Calculated properties

Compound	Symmetry	System	Theory	Calculated band gap E$_g$ [eV]	experiment
ordered Hf$_{0.5}$Zr$_{0.5}$GeO$_4$	I$\bar{4}$	-	r2SCAN	4.52	-
zinc-blende magnesium oxide	-	(110) facet, 16.3 Å thick film	HSE06+D3(BJ)	4.49	bulk MgO (Fm-3m): band gap = 7.8 eV (direct)
ordered Sn$_{0.375}$Ge$_{0.625}$S$_{0.5}$Se$_{0.5}$	Pm	-	r²SCAN+rVV10	1.03	-
ordered AlP$_{0.5}$As$_{0.5}$	R3m	(11$\bar{2}$0) facet, 3.9 Å thick film	r2SCAN	2.43	-